clean Si(001)-(2×1) with a single substitutional Ga in the top layer, at the nearest equivalent site not directly bonded to the reaction site, reaction GeH4(g) → GeH3* + H* (dissociative adsorption) at the two atoms of one dimer (bare Si and bare Si), 2.36 nm² surface cell
functional: transition-state theory on rev-vdW-DF2//r²SCAN+rVV10
remark: r2SCAN+rVV10 missed its lab check on barriers
log10 of the rate of crossing the barrier in s⁻¹ (from the gas at 1 Torr, per free site, 400 °C): 2.2
log10 of the rate of crossing the barrier in s⁻¹ (from the gas at 1 Torr, per free site, 600 °C): 2.4
log10 of the rate of crossing the barrier in s⁻¹ (from the gas at 1 Torr, per free site, 800 °C): 2.6
log10 of the rate of crossing the barrier in s⁻¹ (from the gas at 1 Torr, per free site, 1000 °C): 2.7
log10 of the rate constant of crossing the barrier in s⁻¹ (from the adsorbed state, 400 °C): 8.4
log10 of the rate constant of crossing the barrier in s⁻¹ (from the adsorbed state, 600 °C): 9.1

N on O's site in amorphous InGaZnO4 (cooled at 270 K/ps), at an O site originally bonded to Ga at 1.82 Å, In at 2.13 Å, In at 2.18 Å, Fermi level at the conduction band minimum, against ½N2 and ½O2
functional: HISS
remark: a learned potential made the glass; not checked against measurements, and a related check on crystals missed; a single hole may be bound too weakly; one site in one model
formation energy (charge 0): 4.58 eV

fluorine loss from adsorbed SiHF2 (SiHF2* → SiHF* + F*) on the Si/Ti-terminated C54-TiSi2(131) slab with bulk axes a < b < c
functional: rev-vdW-DF2
Si-F distance in the transition state (breaking bond): 2.20 Å
magnitude of the transition state's imaginary frequency (rigid slab): 176 cm-1
net Bader charge on the adsorbate in the transition state: -0.74 e
zero-point correction to the forward barrier: -0.03 eV

alpha-quartz germania (P3_121), germanium-site vacancy, charge -1, spin 1/2, about C1 symmetry, nucleus: O with 1 O at 1.45 Å and 1 Ge at 1.81 Å, part of the defect, 2.9 Å from the atom with the most spin
functional: r²SCAN on HSE06 geometries
remark: this charge is never the stable one; in a test radical the isotropic part was over 25% off the all-electron value
isotropic ¹⁷O hyperfine coupling a: -2.63 MHz
axial ¹⁷O hyperfine coupling b (A∥ = a + 2b): -1.58 MHz

gaseous pentaethoxotantalum (Ta(OEt)5), O atom (bonded to C and Ta; one of 5 alike), free molecule
functional: r²SCAN ΔSCF on r²SCAN+rVV10 geometries
remark: its lab check passed, but lacked some of these elements
core-level O 1s binding energy (from the vacuum level, calibrated to one measured line): 536.68 eV
core-level O 1s binding-energy shift (relative to O bonded to 2 H in gaseous H2O): -3.22 eV
initial-state part of the O 1s shift (relative to O bonded to 2 H in gaseous H2O): -0.53 eV
final-state (screening) part of the O 1s shift (relative to O bonded to 2 H in gaseous H2O): -2.69 eV

P42/nmc-phase HfO2 with 12.5% La and 6.25% Ge cation substitution, compensated by vacancies on 3.12% of the O sites, stress-free, Hf26La4Ge2O62 SQS supercell, one configuration
functional: r²SCAN+rVV10
remark: the tetragonal cell is distorted, and is tetragonal only on average
mean Bader charge of La: 2.15 e
mean Bader charge of Hf: 2.72 e
mean Bader charge of Ge: 2.50 e
mean Bader charge of O: -1.36 e

clean Si0.5Ge0.5(001)-2×1, band of the scissor of AsH2 bonded to Si (one mode per cell) at the reacting site after the step AsH3(g) → AsH2* + H* (at the two atoms of one dimer (bare Si and bare Si)), cell area 2.5 nm²
functional: r²SCAN+rVV10
remark: the product may have lower forms
harmonic wavenumber: 970 cm-1
harmonic wavenumber with D in place of H: 690 cm-1

ZnO:Ta (P63mc, [Ta] = 1.2×10²¹ cm⁻³, 2.78% of Zn sites), periodic dopant array, charge state q = 0, cell fixed to the undoped r2SCAN lattice, local symmetry 3m, no SOC
functional: r2SCAN
remark: not checked against measurements; its carriers are neither clearly free nor bound
mean energy of the Ta d level in the conduction band (above the valence band edge): 4.00 eV
bottom of the Ta d level in the conduction band (above the valence band edge): 3.69 eV
top of the Ta d level in the conduction band (above the valence band edge): 4.59 eV
filling of the Ta d level in the conduction band: 0.0 %
share on Ta of the Ta d level in the conduction band: 44 %

the gas-phase dissociative electron attachment e⁻ + WFCl → WF + Cl⁻
functional: B2GP-PLYP-D3(BJ)//ωB97X-D3(BJ)
remark: not checked against measurements; includes a large, rough spin-orbit shift; a ground state's spin is unsure
thermochemical threshold energy at 0 K: 1.50 eV

gas-phase dissociative ionization e⁻ + c-C4H8 → C4H7⁺ (SMILES [CH]1CCC1) + H + 2 e⁻, parent molecule: cyclobutane
functional: PBE0-D3(BJ)//ωB97X-D3(BJ)
thermochemical threshold energy at 0 K: 11.00 eV

the gas-phase reaction Si(OCH3)3(CH2CH2CH3) + SiH3OH → Si(OCH3)2(OSiH3)(CH2CH2CH3) + CH3OH, second reactant: a molecular model of a lone silanol, in its smallest model; surface modeled: silica
functional: transition-state theory with Eckart tunneling on ωB97M-V//ωB97X-D3(BJ)
remark: not checked against measurements
log10 of the reaction probability per collision (100 °C, high-pressure limit): -17.3
log10 of the reaction probability per collision (200 °C, high-pressure limit): -15.1
log10 of the reaction probability per collision (300 °C, high-pressure limit): -13.6
log10 of the reaction probability per collision (400 °C, high-pressure limit): -12.6

wurtzite AlN (P63mc), S on N's site, charge +1, no free-carrier scattering, 1e20 defects/cm³, averaged over directions
functional: HSE06 (partly with r²SCAN force constants) + T-matrix and Boltzmann transport
remark: the same calculation in r2SCAN missed its lab check on dopants that give free carriers; the defect's scattering is probably a little low
lattice thermal conductivity at 300 K (with only the defect's force-constant change): 222 W/(m K)

lanthanum disilicide (I4_1/amd), lanthanum-site vacancy
functional: RPBE + dilute-defect thermodynamics
remark: not checked against measurements
effective formation energy at low temperature (stoichiometric crystal): 0.75 eV

(111) intrinsic SF in a zincblende Ga0.25Al0.75As mixed crystal with randomly distributed alloy atoms, in the absence of segregation
functional: HSE06 on r²SCAN geometries
remark: the same calculation in r2SCAN missed its lab check
fault energy: 27.2 mJ/m²

ZnO:Nb (P63mc, [Nb] = 2.6×10²¹ cm⁻³, 6.25% of Zn sites), periodic dopants in the neutral charge state, lattice vectors of the r2SCAN-relaxed undoped host, spin-orbit effects omitted
functional: r2SCAN
remark: not checked against measurements
Fermi level above the conduction band edge (undoped host with as many electrons in jellium): 1.785 eV

amorphous In-Ga-Zn-O (In:Ga:Zn = 2:1:1), In atom (neighbours O at 2.04, 2.14, 2.15, 2.33 and 2.38 Å; nearest metal Ga at 3.22 Å; 4.68 Å from the defect) at interstitial H (charge 0; as H on metal; nearest metals In at 1.9 Å, Ga at 2.5 Å, In at 3.0 Å, Zn at 3.2 Å and In at 3.3 Å)
functional: r2SCAN
remark: a learned potential made the glass; the structure isn't a minimum in HSE06; this form is never the stable one in HSE06
net s spin on the atom (in its PAW sphere): -0.002 electrons
net p spin on the atom (in its PAW sphere): -0.001 electrons
net d spin on the atom (in its PAW sphere): 0.002 electrons

amorphous In-Ga-Zn-O (In:Ga:Zn = 2:2:1), In atom (bonded to 5 O and 1 H; to 5 O without the defect; 2.30 Å from the defect) at interstitial H (charge -1; as H on metal; nearest metals Zn at 1.6 Å, In at 2.3 Å, In at 2.6 Å, Ga at 3.4 Å and In at 3.6 Å)
functional: r2SCAN
remark: not checked against measurements; a learned potential made the glass; usually not the lowest form at this charge; without the cell's charged background, about 0.2 eV higher per unit of positive charge; with the core hole its sign may differ
initial-state In 1s binding-energy shift (relative to its element's mean in the defect-free film): 0.40 eV
initial-state In 1s binding-energy shift (relative to the same atom without the defect): -0.08 eV

TaBr3 on Si-terminated TaSi2(10-12)
functional: r²SCAN+rVV10//rev-vdW-DF2
remark: the same calculation in rev-vdW-DF2 missed its lab check; the surface itself rearranges
adsorption energy (negative if bound): -4.74 eV
formation energy (against Ta(s), HBr(g) and H2(g)): -4.93 eV

otherwise H-terminated Si(110), band of the wag of BH2 bonded to Si (one mode per cell) at the reacting site after the step BH3(g) → BH2* + H* (at two bonded surface atoms (bare Si and bare Si)), cell area 1.3 nm²
functional: PBEsol
remark: not checked against measurements; the product may have lower forms
infrared intensity (per cell, field normal to the surface): 4.7 km/mol

amorphous Ga-Zn mixed oxide with a molar Ga-to-Zn ratio of 5:1, Ga atom (bonded to 5 O; 3.13 Å from the defect) at an O vacancy holding one H (charge -1; as H on metal; the missing O was bonded to 3 Ga; nearest metals Ga at 1.6 Å, Ga at 1.8 Å, Ga at 2.1 Å, Ga at 3.4 Å and Ga at 3.4 Å)
functional: r2SCAN
remark: such values missed their lab check; a learned potential made the glass; metals trap two of the electrons, and in HSE06 such forms are almost never as stable as charge +1
quadrupole coupling C_Q of ⁷¹Ga: 8.7 MHz
field-gradient asymmetry η: 0.58

reaction SiCl2I* → SiCl2* + I* on Si-terminated ZrSi2(021) (axes c < a < b)
functional: rev-vdW-DF2
remark: not checked against measurements
reaction energy (each species adsorbed separately): -0.91 eV

In2O3 in the amorphous state, In atom (bonded to 5 O at 2.08 to 2.18 Å), quenched sample no. 2, free of defects
functional: LAK on r²SCAN geometries
remark: such values missed their lab check, which had only other elements; a learned potential made the glass
quadrupole coupling C_Q of ¹¹⁵In: 263 MHz

surface reaction CH3CHCHC_ads → CH2CHCHC_ads + H_ads on single-crystal Ir(111)
functional: harmonic transition-state theory on optB88-vdW//rev-vdW-DF2
remark: the same calculation in rev-vdW-DF2 missed its lab check on barriers
log10 of the forward rate constant in s⁻¹ (200 °C): 5.7
log10 of the forward rate constant in s⁻¹ (300 °C): 6.9
log10 of the forward rate constant in s⁻¹ (400 °C): 7.8
log10 of the backward rate constant in s⁻¹ (300 °C, per site at unit coverages): 5.2

4H-silicon carbide, defect pair of a phosphorus substitutional on silicon and a carbon-site vacancy, 4H polytype, charge +2, spin 1/2, on the quasi-cubic site of C and the quasi-cubic site of Si, about C3v symmetry, nucleus: C with 1 P at 1.81 Å and 3 Si at 1.91 to 1.93 Å, 1.81 Å from the atom with the most spin, mean of 3 alike
functional: HSE06
isotropic ¹³C hyperfine coupling a: 20.9 MHz
axial ¹³C hyperfine coupling b (A∥ = a + 2b): 5.21 MHz
net spin on the atom (in its Voronoi cell): 0.050 electrons
net s spin on the atom (in its PAW sphere): 0.004 electrons
net p spin on the atom (in its PAW sphere): 0.024 electrons

CO adsorbate on Ni-terminated δ-Ni2Si(100) (lattice axes b < a < c)
functional: rev-vdW-DF2
zero-point energy change on adsorption: 0.07 eV
net Bader charge on the adsorbate: -0.18 e
work function change on adsorption (one adsorbate per 1.05 nm²): 0.18 eV
highest harmonic wavenumber of the adsorbate: 2022 cm-1

Nb(110) with 7.3 F/nm² on the terrace, etch step *NbF2 + *F → NbF3(g) (the Nb is an adatom, and takes F from the terrace), 1.23 nm² surface cell
functional: RPBE//r²SCAN+rVV10
remark: not checked against measurements; the open-shell product is less sure
overall barrier (largest rise from any state to a later one, desorption included): 2.38 eV

Al(CH3)Br* → Al(CH3)* + Br* step on the Al-terminated γ-TiAl(110) slab
functional: optB88-vdW//rev-vdW-DF2
remark: this method puts whole depositions too far uphill
reaction energy (each species adsorbed separately): 0.07 eV

freestanding 2H-WSe2 (monolayer, 2% biaxial tensile strain) with one adsorbed W atom
functional: rev-vdW-DF2
remark: the same atoms are lower as another defect; such values missed their lab check
transition level above valence band (-1/-2): 1.87 eV
transition level below conduction band (-1/-2): -0.51 eV
transition level relative to the vacuum level (-1/-2): -3.53 eV

surface reaction AlF2_ads → AlF_ads + F_ads on single-crystal Mo(110)
functional: RPBE//rev-vdW-DF2
activation barrier from the adsorbed reactant: 0.56 eV

anatase-phase TiO2, film orientation: (001), biaxial strain: -2%, space group: I41/amd, axes: ideal anatase cell with a ≤ b, single domain, fixed strain, 0 K
functional: LDA
remark: the same calculation in r2SCAN+rVV10 missed its lab check
permittivity between fields of ±1 MV/cm (normal to the film): 26.9
polarization induced by 1 MV/cm (normal to the film): 2.29 μC/cm²
energy density stored at 1 MV/cm (normal to the film): 1.15 J/cm³

2H-WSe2 (P63/mmc) with P on 6.25% of the Se sites (2.0×10²¹ cm⁻³), bulk layered crystal, periodic array of neutral dopants, at the undoped r2SCAN+rVV10 lattice, no spin-orbit coupling
functional: TASK on r²SCAN+rVV10 geometries
remark: the same calculation in HSE06 missed its lab check; the sampled k-points may miss some valleys
optical effective mass (undoped host with as many holes in jellium): 0.873 m_e
unscreened plasma energy (undoped host with as many holes in jellium): 1.78 eV

orthorhombic HfO2(100) film on an amorphous Al2O3 substrate, O atom (bonded to 3 Al at 1.83 to 1.92 Å and 1 Hf at 2.38 Å; 0.8 Å into the amorphous Al2O3 from the interface) in a stack
functional: HSE06 ΔSCF
remark: atoms' shifts narrowly missed their lab check; one small model of the interface; the band offset between the layers probably has the wrong sign
core-level O 1s binding-energy shift (relative to the mean line inside the orthorhombic HfO2): 0.84 eV